First-principles data

We ran PBEsol on NbHfCN (space group R3m) and found that its average volume per atom is 11.3 Å³ per atom.